compound; space group; case; method; remark; result
Nb3VAu2; Amm2; -; PBEsol; -; "density of states within about 0.4 eV of the Fermi level 0.713 states/eV per atom; shear modulus (Hill average) 60.79 GPa; Young's modulus (Hill average) 165.1 GPa; highest zone-centre vibration of the computed cell 258.1 cm⁻¹; energy of mixing from Nb2Au and V2Au in the Fmmm structure 19.35 meV/atom; Poisson's ratio (Hill average) 0.358"
Ti2N2S; #194; As at the S position (As_{S}), on 1 of 6 sublattice sites; SG4; -; density of states within about 0.4 eV of the Fermi level 0.159 states/eV per atom
Hf2Zr2CN3; #156; Sn at the Zr position (Sn_{Zr}) (next to 6 N), on 1 of 8 sublattice sites; r2SCAN; -; "lattice constant a 3.184 Å; lattice constant c 11.04 Å; mean distance from the doped site to its 6 nearest neighbours 2.330 Å; change in volume per atom 0.651 %"
Ti-Pd-Pb compound TiPdPb; #216; neutral Pb-site vacancy (V_{Pb}), 24-atom supercell, referenced to the pure elements; WC; doubtful: it includes the strain energy of another functional's geometry; formation energy 4.43 eV
Sc4CNO2; I4/mmm; (100) surface, 6.7 Å film; MS1; -; work function 2.05 eV
TiNiGeSi; #31; -; SevenNet-0 (machine-learned potential); -; volume 14.0 Å³/atom
strontium calcium sulfide (Sr4CaS5); #139; (1 0 0)-oriented surface, 8.4 Å slab; PBEsol; -; electron affinity 1.99 eV
Sr-Pt-Sn compound Sr3PtSn3; #2; La at the Sr position (La_{Sr}) (15-fold site), on 1 of 12 sublattice sites; HSE06; -; substitution energy -0.75 eV